{"compound": "Co3Pt2Ni4", "system": "thin film exposing the (100) face, about 11 Å thick (on the ordered crystal's own axes), with Ru for the outermost Ni", "method": "HSE06", "density of states within about 0.2 eV of the Fermi level [states/eV per atom]": 0.267, "spin polarisation near the Fermi level [%]": -25.75, "largest spin moment on one atom [μB]": 2.352}
{"compound": "LaRhSn2", "space_group": "Cmcm", "method": "r²SCAN+D3(BJ)-ATM", "density of states within about 0.2 eV of the Fermi level [states/eV per atom]": 0.441}